Within ωB97X-D3(BJ), gaseous Zr(OH)2⁻ (doublet, anion of: dihydroxozirconium) is found to have a Hirshfeld charge on the Zr atom of -0.34 e, a Hirshfeld charge on each hydroxo ligand of -0.33 e, a Hirshfeld spin population on the Zr atom of 1.00 and a Hirshfeld spin population on each hydroxo ligand of 0.00. Within r2SCAN meta-GGA, B-doped wurtzite AlN with B on 16.7% of cation sites ((0001) film, +3% biaxial strain, one Al40B8N48 SQS, single-domain) (remark: the same calculation in r2SCAN+rVV10 missed its lab check) is found to have a piezoelectric constant d33,f of a clamped film (along its normal) of 6.59 pm/V. Within transition-state theory on rev-vdW-DF2//r2SCAN+rVV10, the reaction SiMe3(NEt2) → SiMe3* + NEt2* (SiMe3(NEt2) = (diethylamino)trimethylsilane) on a-Al2O3 (7.2 OH/nm²) (1.11 nm² slab cell, gas phase at 10 Pa) (remark: this method missed its lab check on sticking probabilities; one patch of a glass that a learned potential made; the product can fall back, so it assumes a further step that takes 1 s; the slab has a lower form; with estimated vibrations) is found to have a log10 of the net rate per site in s⁻¹, ignoring competing reactions (150 °C) of -12.6, a log10 of the net rate per site in s⁻¹, ignoring competing reactions (250 °C) of -11.0, a log10 of the net rate per site in s⁻¹, ignoring competing reactions (350 °C) of -11.5 and a log10 of the net rate per site in s⁻¹, ignoring competing reactions (450 °C) of -12.2. Within DD-PBE0 on HSE06 geometries, the As–vacancy pair (As_Si–V_Si) in elemental silicon (Si) (charge 0, spin 1/2, about Cs symmetry, nucleus: Si with 4 Si at 2.34 to 2.38 Å, 5.91 Å from the atom with the most spin, mean of 2 alike) (remark: the isotropic part lacks core polarization) is found to have an isotropic ²⁹Si hyperfine coupling a of -15.8 MHz and an axial ²⁹Si hyperfine coupling b (A∥ = a + 2b) of -3.32 MHz. Within rev-vdW-DF2, CH3N(CH3)CHO on Cu(111) (remark: this method missed its lab check) is found to have an adsorption energy (negative if bound) of -0.64 eV and a formation energy (against CH4(g), NH3(g), H2O(g) and H2(g)) of 2.82 eV. Within r2SCAN+rVV10, CF4 on fully dehydroxylated α-quartz SiO2(0001), closed by siloxane bridges (undissociated, 0.70 molecules/nm²) is found to have a shortest nonbonded distance from adsorbate F to surface O of 3.04 Å and a largest change in C-F bond length on adsorption of 0.000 Å. AlN in the flat-layer P6_3/mmc-type hexagonal structure (planarity imposed), with Ca on 12.5% and Ti on 12.5% of cation sites (cell and ions relaxed to zero stress, single Al36Ca6Ti6N48 SQS cell) was studied in GGA-PBEsol (remark: the same calculation in HSE06 missed its lab check), where its computed band gap (counting any defect levels) equals 0.79 eV. the gas-phase EI fragmentation pathway InH(OH)2 + e⁻ → [InH(OH)]⁺ + OH + 2e⁻ was studied in r2SCAN-D4//ωB97X-D3(BJ) (remark: not checked against measurements), where its thermochemical threshold energy at 0 K equals 10.80 eV.